First-principles data

Compound, Symmetry, Theory, Result
BaMgNiGa2, P4/mmm, r²SCAN, main component Vzz of the EFG tensor at Ba -3.82 ×10²¹ V/m²; EFG asymmetry parameter η at the Ba site 0.00; absolute value of eQV_zz/h at the barium nucleus 21.8 MHz; highest-frequency Ba NQR line 10.9 MHz; main component Vzz of the EFG tensor at Mg -3.49 ×10²¹ V/m²; EFG asymmetry parameter η at the Mg site 0.00
YScAl4, F-43m, r²SCAN, main component Vzz of the EFG tensor at Y 0.00 ×10²¹ V/m²; main component Vzz of the EFG tensor at Sc 0.00 ×10²¹ V/m²; main component Vzz of the EFG tensor at Al 0.87 ×10²¹ V/m²; EFG asymmetry parameter η at the Al site 0.00; absolute value of eQV_zz/h at the aluminum nucleus 3.07 MHz; highest-frequency Al NQR line 0.922 MHz
KTlCl4, I4_1/a, r2SCAN+rVV10, main component Vzz of the EFG tensor at Cl 20.5 ×10²¹ V/m²; EFG asymmetry parameter η at the Cl site 0.04; absolute value of eQV_zz/h at the chlorine nucleus 40.4 MHz; highest-frequency Cl NQR line 20.2 MHz
SrPd2Al2, P4/nmm, r²SCAN, main component Vzz of the EFG tensor at Sr 1.11 ×10²¹ V/m²; EFG asymmetry parameter η at the Sr site 0.00; absolute value of eQV_zz/h at the strontium nucleus 8.15 MHz; highest-frequency Sr NQR line 1.36 MHz